## HfTiSSe3 (space group #156), neutral vacancy on the S sublattice (V_S), 24-atom host supercell, chemical potentials taken from the elemental phases
PBE+D3(BJ) results
formation energy: 4.2 eV

## InGa2AlO6 (space group #146), neutral antisite Ga on the In sublattice (Ga_In), 40-atom host supercell, chemical potentials taken from the elemental phases
DFT-r2SCAN results
remark: doubtful: it includes the strain energy of another functional's geometry
formation energy: -0.6 eV

## Si3Ge5 (space group P-43m), neutral Si-on-Ge antisite (next to 4 Ge), 32-atom cell, Ge-rich
DFT-PBE results
formation energy: 0.0 eV

## Sn3Ge5 (space group #156), neutral vacancy on the Sn sublattice (V_Sn) (site 1 of 3), Sn-rich limit, 32-atom supercell
DFT-PBEsol results
remark: doubtful: it includes the strain energy of another functional's geometry
formation energy: 2.4 eV